compound  symmetry  system  method  remark  result
alpha-calcium fluoride  -  defect pair of the hydrogen interstitial and a native fluorine interstitial, in its lowest form at each charge  DD-r2SCAN  not checked against measurements  transition level above valence band (+1/0) 2.70 eV; pressure coefficient of the transition level's height above the valence band (+1/0) -25 meV/GPa; pressure coefficient of the transition level's depth below the conduction band (+1/0) 96 meV/GPa
monoclinic zirconia  -  ruthenium interstitial  DD-RSH-CAM  a lower state may be missing; less sure for a partly filled d or f shell; an unsure finite-size correction; the carriers may be the host's own; a charge may not be stable; this method missed its lab check  transition level above valence band (+5/+4) 0.77 eV; transition level below conduction band (+5/+4) 5.51 eV
tetragonal magnesium fluoride  -  chlorine-for-fluorine substitution  DD-RSH-CAM  a charge may not be stable; the carriers may be the host's own; the host's gap may be too wide  transition level above valence band (+2/+1) 4.38 eV; transition level below conduction band (+2/+1) 9.82 eV
alpha-quartz silica  P3221  boron interstitial, in its lowest form at each charge  r2SCAN  not checked against measurements  transition level above valence band (+1/-1) 3.85 eV; pressure coefficient of the transition level's height above the valence band (+1/-1) 32 meV/GPa; pressure coefficient of the transition level's depth below the conduction band (+1/-1) 61 meV/GPa
rhombohedral antimony telluride  -  chromium interstitial  HSE06  an unsure finite-size correction; a lower state may be missing; spin-orbit coupling matters here, and is left out; less sure for a partly filled d or f shell; a charge may not be stable; this method missed its lab check  transition level above valence band (+2/+1) 0.13 eV; transition level below conduction band (+2/+1) 0.30 eV
W_Se in free-standing monolayer Janus 2H-WSSe  -  -  rev-vdW-DF2  such values missed their lab check  transition level above valence band (+2/+1) -0.50 eV; transition level below conduction band (+2/+1) 2.24 eV; transition level relative to the vacuum level (+2/+1) -6.14 eV; transition level above valence band (+1/0) 0.59 eV; transition level below conduction band (+1/0) 1.15 eV; transition level relative to the vacuum level (+1/0) -5.05 eV
Sn on O's site in free-standing monolayer SnO  -  -  dielectric-dependent range-separated hybrid r2SCAN  such values missed their lab check  transition level above valence band (-1/-2) 3.74 eV; transition level below conduction band (-1/-2) 1.88 eV; transition level relative to the vacuum level (-1/-2) -3.32 eV
4H-silicon carbide  P63mc  oxygen-for-carbon substitution, on the quasi-cubic site of C, net spin 1 μB at charge +1 and 0 μB at charge 0, in a metastable form at charge +1  r2SCAN  this method missed its lab check  transition level above valence band (+1/0) 1.95 eV; transition level below conduction band (+1/0) 0.65 eV
tetragonal hafnium oxide  -  chromium-for-hafnium substitution  DD-RSH-CAM  less sure for a partly filled d or f shell; a charge may not be stable; this method missed its lab check  transition level above valence band (+2/+1) 1.22 eV; transition level below conduction band (+2/+1) 6.09 eV; transition level above valence band (+1/0) 1.28 eV; transition level below conduction band (+1/0) 6.04 eV
freestanding 2H-phase WSe2 monolayer with one W atom replaced by Nb under 2% in-plane biaxial tension  -  -  r2SCAN+rVV10  depends on the cell's size; such values missed their lab check  transition level above valence band (+1/0) -0.25 eV; transition level below conduction band (+1/0) 1.71 eV; transition level relative to the vacuum level (+1/0) -5.69 eV
cubic ceria  -  nitrogen-for-oxygen substitution  HSE06  r2SCAN misplaces the host's 4f levels; an unsure finite-size correction; the host's gap may be too narrow; not checked against measurements  transition level above valence band (+5/+4) 1.42 eV; transition level below conduction band (+5/+4) 2.21 eV
zincblende cadmium sulfide  F-43m  zirconium-for-cadmium substitution  r2SCAN with HSE06 band edges + a polaron self-interaction correction  less sure for a partly filled d or f shell  transition level above valence band (+2/+1) 1.76 eV; transition level below conduction band (+2/+1) 0.35 eV